DFT results

The reaction Hf(NMe2)4 → Hf(NMe2)3* + NMe2* (Hf(NMe2)4 = tetrakis(dimethylamido)hafnium) at a full inhibitor layer of isopropanol (bound by iPrOH → C3H7O* + ½ H2; 4.0 per nm²), less one molecule per cell, on bare tungsten(110) (cell footprint 1.48 nm²) was studied in r2SCAN+rVV10 (remark: not checked against measurements; a product has no bond to the surface, and might desorb; includes a rearrangement of the surface; the inhibitors move aside, over an unknown barrier), where its reaction energy (from the separated reactants to the adsorbed products) equals -1.10 eV.

One NH3 molecule in amorphous sp²-BN (bottleneck of one cell, ring = 6 B + 6 N, d(bottleneck center–nearest atom) = 1.88 Å in the unperturbed host, guest–host d_min = 1.82 Å for H···N) was studied in r2SCAN+rVV10 (remark: not checked against measurements; the glass is a bond-switching model; for the intact gas, which may also react with the glass; a lower path may be missing), where its barrier to permeation (highest point of the easiest path through the glass, relative to the free gas) equals 3.12 eV, its barrier to diffusion (highest point of the easiest path through the glass, relative to the lowest site) equals 4.68 eV and its zero-point correction to the barrier to permeation equals 0.18 eV.

the surface reaction SiCH3* + H* → CH4* + Si* on the Si-terminated CoSi2(111) surface was studied in rev-vdW-DF2 (remark: this method missed its lab check), where its activation barrier from the separately adsorbed reactants equals 2.38 eV.

Within LAK on r2SCAN geometries, an In atom (with a share of the trapped electrons; neighbours O at 2.11, 2.19, 2.27 and 2.34 Å; nearest metal Zn at 2.88 Å; 1.99 Å from the defect) at an O vacancy (charge 0; the missing O was bonded to 2 In and 2 Zn; nearest metals Zn at 1.7 Å, In at 2.0 Å, Zn at 2.3 Å, In at 2.5 Å and In at 3.2 Å) in amorphous mixed oxide of indium, gallium and zinc in the atomic proportions 3:1:2 (remark: such values missed their lab check, which had only other elements; a learned potential made the glass; it may ionize in a larger cell) is found to have a quadrupole coupling C_Q of ¹¹⁵In of -230 MHz and a field-gradient asymmetry η of 0.32.

The initial uptake of bis(ethylcyclopentadienyl)ruthenium after the inhibitor benzotriazole (100 Pa; a full layer wherever it stays) on bare Ru(0001) versus amorphous SiO2 with 4.1 OH per nm² (precursor at 10 Pa) was studied in transition-state theory on optB88-vdW//r2SCAN+rVV10 (no better than guessing on published processes) (remark: r2SCAN+rVV10 missed its lab check on sticking probabilities; first steps on ideal surfaces, not a film's selectivity; one patch of a glass that a learned potential made; the slab has a lower form; this approach missed its lab check on selectivity; uptake on Ru(0001) may be too high; uptake on SiO2 is rough), where its log10 of the uptake rate on Ru(0001) over that on SiO2 (250 °C) equals 17.6 and its log10 of the uptake rate on Ru(0001) over that on SiO2 (350 °C) equals 15.8.

an isolated slab with 6 metal-atom layers built from bulk ferroelectric Pca21 ZrO2 in the (100) orientation (polar axis [001], H2O-covered surfaces (2 H2O/26 Å² each)) was studied in PBEsol on r2SCAN+rVV10 geometries (remark: not checked against measurements), where its energy relative to the bulk monoclinic (P21/c) phase and free H2O at 0 K equals 0.9 meV per cation and its energy of the crystal that it was cut from relative to the bulk monoclinic (P21/c) phase equals 52.3 meV per cation.

A Ga atom (with a share of the trapped electrons; neighbours O at 1.87, 1.88 and 1.92 Å; nearest metal In at 2.54 Å; 1.44 Å from the defect) at an O vacancy (charge 0; the missing O was bonded to 1 In and 2 Ga; nearest metals Ga at 1.4 Å, Ga at 2.0 Å, In at 2.1 Å, Ga at 3.4 Å and Ga at 3.4 Å) in a-InGaO (In:Ga = 1:2) was studied in r²SCAN (remark: such values missed their lab check; a learned potential made the glass), where its quadrupole coupling C_Q of ⁷¹Ga equals -16.0 MHz and its field-gradient asymmetry η equals 0.88.

An F atom (in a molecule with no bond to the surface; bonded to C; one of 6 alike) of intact adsorbed hexafluoroacetylacetone (enol) on amorphous SiO2 with 4.1 OH per nm² (coverage 0.69 per nm²) was studied in HSE06 ΔSCF on r2SCAN+rVV10 geometries (remark: its lab check passed, but had no case like this; one small patch, and a learned potential made the glass; the surface is metastable, as it has a lower form), where its core-level F 1s binding energy (from the vacuum level of the adsorbate-free surface, calibrated to one measured line) equals 693.98 eV.